Relaxed structures from a DFT study of the ligand transfer F* + In(CH3)3 → CH3* + InF(CH3)2, which hands CH3 to a top Hf atom (originally bonded to 6 F) on amorphous HfF4

They can include metastable forms and reference structures, such as a clean host or a free molecule. Learned potentials proposed many of the starting structures, and made any amorphous part.

A slab (C3F84H9Hf21In), relaxed in r2SCAN+rVV10 with the first 41 atoms held:
118
Lattice="11.8 0 0 0 11.8 0 0 0 27.5" pbc="T T F"
F 5.717 9.584 6
F 1.492 7.548 6.907
F 9.397 2.659 7.144
F 1.214 11.111 7.293
F 5.964 4.958 7.647
F 2.848 3.16 7.697
F 9.274 11.02 7.718
F 5.382 11.571 7.737
F 3.58 6.214 7.822
F 3.494 8.928 7.803
Hf 5.394 9.531 7.841
F 5.854 7.575 8.051
F 11.416 1.073 8.326
F 5.754 2.096 8.572
F 0.294 3.442 8.555
F 7.288 9.639 8.612
F 8.407 6.707 8.658
Hf 2.073 7.484 8.687
Hf 10.201 2.698 8.822
F 10.072 4.825 8.817
F 11.653 7.276 8.796
F 3.118 0.094 8.944
F 1.584 5.478 9.087
Hf 5.205 5.897 9.073
Hf 1.021 11.507 9.11
F 1.482 9.423 9.271
Hf 2.189 3.504 9.42
Hf 8.826 10.73 9.517
Hf 5.036 0.693 9.615
F 9.318 0.978 9.594
F 9.474 8.8 9.646
Hf 9.971 6.732 9.745
F 4.931 10.3 9.732
F 11.016 10.793 9.744
F 8.427 3.249 9.844
F 3.878 7.447 9.807
F 1.375 1.622 9.867
F 7.02 11.754 9.894
F 3.743 4.77 10.005
F 3.712 2.307 10.123
F 6.196 4.356 10.172
F 6.282 6.845 10.533
F 10.864 2.774 10.874
F 1.672 7.324 10.865
F 10.912 5.334 10.996
F 1.725 11.214 11.133
F 6.018 1.926 11.165
F 11.105 7.784 11.211
F 1.291 3.81 11.307
F 8.693 6.665 11.348
F 4.15 0.237 11.476
Hf 7.339 3.401 11.541
F 7.387 8.908 11.542
F 9.022 11.043 11.598
F 8.407 1.655 12.008
F 11.286 0.412 12.107
F 9.146 4.092 12.208
F 6.883 5.176 12.378
Hf 11.331 3.99 12.481
Hf 6.969 7.285 12.499
F 2.31 9.231 12.507
F 4.934 7.151 12.627
Hf 0.801 7.783 12.62
F 0.616 5.717 12.832
F 11.579 9.586 12.801
Hf 2.893 11.157 12.798
F 4.64 10.105 12.881
F 2.361 1.367 13.029
Hf 9.672 0.495 13.109
F 4.183 4.435 13.283
F 10.5 2.393 13.452
F 6.768 2.938 13.497
F 2.51 6.931 13.549
F 10.84 7.361 13.592
F 1.091 3.378 13.748
F 4.587 1.462 13.815
F 8.459 6.949 13.901
F 6.673 8.807 13.933
F 9.488 10.434 14.032
F 6.545 11.515 13.99
F 1.268 11.073 14.072
F 10.432 4.868 14.196
Hf 3.07 2.885 14.323
F 6.15 6.237 14.448
Hf 4.17 6.243 14.503
F 8.361 1.219 14.602
F 0.93 8.54 14.667
F 10.934 0.301 14.77
F 3.557 10.978 14.797
F 4.266 8.347 14.856
Hf 5.406 10.051 14.933
Hf 11.41 10.091 14.896
Hf 6.358 1.632 15.049
F 2.768 4.739 15.147
Hf 9.988 6.544 15.298
F 4.881 3.086 15.45
F 10.162 8.565 15.681
F 2.462 1.941 15.81
F 5.491 0.114 16.078
F 11.708 6.292 16.102
F 4.33 6.27 16.372
F 8.739 5.846 16.514
F 6.247 9.437 16.496
F 7.101 2.312 16.622
H 2.451 8.79 16.566
F 0.1 10.415 16.67
C 2.557 8.616 17.638
H 1.304 4.318 17.831
H 3.591 8.342 17.849
H 2.951 4.879 18.184
H 2.296 9.539 18.156
In 1.21 7.009 18.259
H 10.661 8.472 18.356
C 1.904 4.968 18.471
H 10.287 6.771 18.743
C 11.004 7.582 18.889
H 1.787 4.622 19.499
H 10.999 7.826 19.953

A slab (C3F84H9Hf21In), relaxed in r2SCAN+rVV10 with the first 41 atoms held:
118
Lattice="11.8 0 0 0 11.8 0 0 0 27.5" pbc="T T F"
F 5.717 9.584 6
F 1.492 7.548 6.907
F 9.397 2.659 7.144
F 1.214 11.111 7.293
F 5.964 4.958 7.647
F 2.848 3.16 7.697
F 9.274 11.02 7.718
F 5.382 11.571 7.737
F 3.58 6.214 7.822
F 3.494 8.928 7.803
Hf 5.394 9.531 7.841
F 5.854 7.575 8.051
F 11.416 1.073 8.326
F 5.754 2.096 8.572
F 0.294 3.442 8.555
F 7.288 9.639 8.612
F 8.407 6.707 8.658
Hf 2.073 7.484 8.687
Hf 10.201 2.698 8.822
F 10.072 4.825 8.817
F 11.653 7.276 8.796
F 3.118 0.094 8.944
F 1.584 5.478 9.087
Hf 5.205 5.897 9.073
Hf 1.021 11.507 9.11
F 1.482 9.423 9.271
Hf 2.189 3.504 9.42
Hf 8.826 10.73 9.517
Hf 5.036 0.693 9.615
F 9.318 0.978 9.594
F 9.474 8.8 9.646
Hf 9.971 6.732 9.745
F 4.931 10.3 9.732
F 11.016 10.793 9.744
F 8.427 3.249 9.844
F 3.878 7.447 9.807
F 1.375 1.622 9.867
F 7.02 11.754 9.894
F 3.743 4.77 10.005
F 3.712 2.307 10.123
F 6.196 4.356 10.172
F 6.257 6.871 10.521
F 10.858 2.761 10.866
F 1.627 7.389 10.869
F 10.896 5.31 10.99
F 1.713 11.216 11.123
F 6.04 1.943 11.173
F 1.329 3.743 11.311
F 8.65 6.636 11.3
F 11.028 7.726 11.317
F 7.387 8.944 11.45
F 4.134 0.253 11.491
Hf 7.367 3.424 11.549
F 9.028 11.056 11.592
F 8.427 1.668 12.037
F 11.315 0.338 12.11
F 9.164 4.089 12.248
F 6.877 5.215 12.371
Hf 6.98 7.333 12.434
Hf 11.379 3.992 12.482
F 2.268 9.228 12.52
F 4.913 7.166 12.645
F 0.744 5.707 12.685
Hf 0.771 7.755 12.68
Hf 2.839 11.161 12.79
F 11.494 9.517 12.879
F 4.602 10.102 12.862
Hf 9.707 0.49 13.111
F 2.415 1.375 13.125
F 4.214 4.533 13.31
F 10.62 2.344 13.428
F 6.809 2.997 13.506
F 2.526 6.945 13.627
F 4.659 1.567 13.848
F 1.245 3.462 13.775
F 8.505 7.176 13.754
F 10.983 7.195 13.844
F 6.649 8.882 13.84
F 6.571 11.608 13.915
F 9.436 10.466 14.041
F 1.248 11.069 14.049
F 10.696 4.811 14.163
Hf 3.153 2.948 14.359
F 6.204 6.341 14.442
Hf 4.222 6.324 14.497
F 8.416 1.272 14.624
F 0.997 8.586 14.709
F 10.928 0.264 14.806
Hf 5.434 10.151 14.835
F 3.58 11.044 14.782
F 4.274 8.412 14.9
Hf 11.373 10.039 14.95
Hf 6.446 1.707 15.057
F 2.947 4.824 15.275
F 8.513 4.881 15.371
Hf 9.688 6.405 15.358
F 5.008 3.185 15.481
F 10.168 8.594 15.674
F 2.592 2.063 15.902
F 5.551 0.147 16.033
H 7.278 6.91 16.281
F 4.563 6.403 16.436
F 6.256 9.468 16.403
F 11.053 6.054 16.62
F 7.143 2.225 16.718
F 0.195 10.413 16.687
C 8.12 7.031 16.968
H 8.262 8.019 17.39
H 8.353 6.181 17.612
H 6.794 4.093 18.04
In 5.999 6.669 18.276
H 5.07 4.15 18.446
H 4.443 8.855 18.393
C 6.049 4.574 18.668
C 5.264 8.526 19.028
H 6.048 9.28 19.01
H 6.285 4.391 19.717
H 4.899 8.391 20.045

A slab (C3F84H9Hf21In), relaxed in r2SCAN+rVV10 with the first 41 atoms held:
118
Lattice="11.8 0 0 0 11.8 0 0 0 27.5" pbc="T T F"
F 5.717 9.584 6
F 1.492 7.548 6.907
F 9.397 2.659 7.144
F 1.214 11.111 7.293
F 5.964 4.958 7.647
F 2.848 3.16 7.697
F 9.274 11.02 7.718
F 5.382 11.571 7.737
F 3.58 6.214 7.822
F 3.494 8.928 7.803
Hf 5.394 9.531 7.841
F 5.854 7.575 8.051
F 11.416 1.073 8.326
F 5.754 2.096 8.572
F 0.294 3.442 8.555
F 7.288 9.639 8.612
F 8.407 6.707 8.658
Hf 2.073 7.484 8.687
Hf 10.201 2.698 8.822
F 10.072 4.825 8.817
F 11.653 7.276 8.796
F 3.118 0.094 8.944
F 1.584 5.478 9.087
Hf 5.205 5.897 9.073
Hf 1.021 11.507 9.11
F 1.482 9.423 9.271
Hf 2.189 3.504 9.42
Hf 8.826 10.73 9.517
Hf 5.036 0.693 9.615
F 9.318 0.978 9.594
F 9.474 8.8 9.646
Hf 9.971 6.732 9.745
F 4.931 10.3 9.732
F 11.016 10.793 9.744
F 8.427 3.249 9.844
F 3.878 7.447 9.807
F 1.375 1.622 9.867
F 7.02 11.754 9.894
F 3.743 4.77 10.005
F 3.712 2.307 10.123
F 6.196 4.356 10.172
F 6.238 6.868 10.553
F 10.854 2.755 10.871
F 1.632 7.361 10.854
F 10.89 5.315 10.994
F 1.724 11.209 11.12
F 6.031 1.939 11.157
F 1.309 3.767 11.298
F 8.681 6.656 11.34
F 11.051 7.747 11.262
F 7.406 8.964 11.428
F 4.159 0.229 11.482
Hf 7.343 3.421 11.558
F 9.026 11.063 11.592
F 8.405 1.669 12.034
F 11.3 0.374 12.125
F 9.144 4.09 12.235
F 6.885 5.21 12.437
Hf 7.019 7.357 12.422
Hf 11.367 3.978 12.474
F 2.281 9.212 12.492
F 0.707 5.692 12.732
Hf 0.776 7.742 12.656
F 11.522 9.527 12.841
Hf 2.882 11.123 12.783
F 5.091 7.033 12.889
F 4.645 10.069 12.857
F 2.383 1.332 13.041
Hf 9.684 0.499 13.118
F 4.06 4.429 13.353
F 10.54 2.373 13.454
F 6.733 2.926 13.49
F 2.539 6.93 13.519
F 1.155 3.371 13.747
F 10.859 7.226 13.699
F 4.616 1.449 13.843
F 8.341 6.963 13.916
F 6.716 8.846 13.867
F 9.455 10.467 14.027
F 1.267 11.049 14.039
F 6.575 11.551 13.959
F 10.634 4.848 14.14
Hf 3.087 2.843 14.341
F 8.383 1.261 14.637
H 8.299 4.592 14.564
Hf 4.038 6.24 14.713
F 0.959 8.518 14.668
F 10.932 0.281 14.799
F 3.575 10.966 14.773
F 4.301 8.382 14.885
Hf 5.436 10.064 14.883
Hf 11.403 10.058 14.912
F 5.894 5.878 15.031
Hf 6.381 1.624 15.063
F 2.802 4.629 15.336
Hf 9.846 6.437 15.38
F 4.926 3.051 15.501
C 8.531 4.542 15.634
F 10.186 8.603 15.609
F 2.497 1.89 15.843
H 9.091 3.616 15.778
H 7.515 4.421 16.033
F 5.503 0.078 16.055
F 11.433 6.093 16.339
F 6.265 9.416 16.45
F 3.648 6.632 16.517
F 0.215 10.386 16.656
F 7.044 2.14 16.761
F 8.879 7.014 17.03
H 5.593 4.774 17.804
H 5.962 6.511 17.79
In 8.232 5.143 18.098
H 10.365 3.522 18.234
C 6.165 5.565 18.288
H 10.853 5.167 18.675
C 10.091 4.402 18.815
H 5.871 5.629 19.334
H 10.019 4.133 19.868

A slab (CF83H3Hf21), relaxed in r2SCAN+rVV10 with the first 41 atoms held:
108
Lattice="11.8 0 0 0 11.8 0 0 0 27.5" pbc="T T F"
F 5.717 9.584 6
F 1.492 7.548 6.907
F 9.397 2.659 7.144
F 1.214 11.111 7.293
F 5.964 4.958 7.647
F 2.848 3.16 7.697
F 9.274 11.02 7.718
F 5.382 11.571 7.737
F 3.58 6.214 7.822
F 3.494 8.928 7.803
Hf 5.394 9.531 7.841
F 5.854 7.575 8.051
F 11.416 1.073 8.326
F 5.754 2.096 8.572
F 0.294 3.442 8.555
F 7.288 9.639 8.612
F 8.407 6.707 8.658
Hf 2.073 7.484 8.687
Hf 10.201 2.698 8.822
F 10.072 4.825 8.817
F 11.653 7.276 8.796
F 3.118 0.094 8.944
F 1.584 5.478 9.087
Hf 5.205 5.897 9.073
Hf 1.021 11.507 9.11
F 1.482 9.423 9.271
Hf 2.189 3.504 9.42
Hf 8.826 10.73 9.517
Hf 5.036 0.693 9.615
F 9.318 0.978 9.594
F 9.474 8.8 9.646
Hf 9.971 6.732 9.745
F 4.931 10.3 9.732
F 11.016 10.793 9.744
F 8.427 3.249 9.844
F 3.878 7.447 9.807
F 1.375 1.622 9.867
F 7.02 11.754 9.894
F 3.743 4.77 10.005
F 3.712 2.307 10.123
F 6.196 4.356 10.172
F 6.274 6.845 10.535
F 10.86 2.778 10.877
F 1.655 7.318 10.863
F 10.915 5.336 11
F 1.725 11.216 11.13
F 6.023 1.928 11.17
F 11.09 7.792 11.216
F 1.286 3.817 11.307
F 8.683 6.643 11.328
F 4.154 0.237 11.478
Hf 7.344 3.403 11.539
F 7.403 8.903 11.543
F 9.027 11.042 11.601
F 8.415 1.654 12.019
F 11.291 0.414 12.106
F 9.148 4.095 12.218
F 6.868 5.171 12.378
Hf 11.325 3.992 12.489
Hf 6.982 7.278 12.499
F 2.307 9.223 12.496
F 4.942 7.172 12.648
Hf 0.786 7.781 12.621
F 11.597 9.603 12.806
Hf 2.892 11.145 12.79
F 0.597 5.722 12.854
F 4.639 10.089 12.868
F 2.376 1.355 13.042
Hf 9.681 0.484 13.115
F 4.179 4.45 13.284
F 10.507 2.386 13.46
F 6.799 2.955 13.505
F 2.512 6.926 13.522
F 10.826 7.403 13.607
F 1.104 3.379 13.744
F 4.616 1.504 13.798
F 8.459 6.928 13.859
F 6.69 8.805 13.94
F 9.494 10.422 14.04
F 6.547 11.536 13.952
F 1.295 11.052 14.086
F 10.443 4.864 14.217
Hf 3.083 2.897 14.314
F 6.131 6.226 14.468
Hf 4.157 6.267 14.509
F 8.373 1.206 14.616
F 0.949 8.515 14.675
F 10.95 0.279 14.771
F 3.599 11.021 14.784
F 4.241 8.39 14.866
Hf 5.429 10.066 14.902
Hf 11.423 10.064 14.902
Hf 6.373 1.653 15.041
F 2.781 4.743 15.157
Hf 9.989 6.527 15.348
F 4.896 3.102 15.454
F 10.209 8.559 15.728
F 2.492 1.956 15.812
F 5.544 0.122 16.074
H 7.801 5.12 16.33
F 11.484 6.143 16.423
F 4.275 6.345 16.383
F 6.205 9.436 16.497
F 7.127 2.377 16.596
C 8.329 6.025 16.656
H 7.572 6.816 16.697
F 0.192 10.408 16.652
H 8.681 5.84 17.677
